First-principles data

gas-phase reaction TaCl4(OtBu) → TaCl3(OtBu) + Cl
functional: r2SCAN-D4//PBE0-D3(BJ)
reaction enthalpy for bond cleavage at 298 K: 388.1 kJ mol⁻¹

alpha-quartz SiO2 (P3221), vacancy of O next to interstitial H, charge 0, spin 1/2, about C1 symmetry, nucleus: O with 2 Si at 1.61 Å, 2.94 Å from the atom with the most spin
functional: DD-PBE0 on HSE06 geometries
remark: this charge is never the stable one
isotropic ¹⁷O HFCC: -59.9 MHz
b(¹⁷O) in A∥ = a + 2b: -6.99 MHz
quadrupolar coupling constant χ of oxygen-17: -5.70 MHz
net spin within the atom's Voronoi cell: 0.080 electrons

CH₃NC(CH₃)NCH* → CH₃NC(CH₃)N* + CH* step on ruthenium/silicon-terminated CsCl-type RuSi(110)
functional: rev-vdW-DF2
remark: this method missed its lab check
reaction barrier measured from the adsorbed reactant: 0.95 eV

Ga₂S₃ (monolayer, structure type α-In₂Se₃), at -1% biaxial strain, relaxed from a polar start, fourfold metal below and sixfold above
functional: LDA
remark: not checked against measurements
valence band edge E_v relative to the vacuum above the top surface: -6.849 eV
conduction band edge with respect to the vacuum level above the slab: -5.207 eV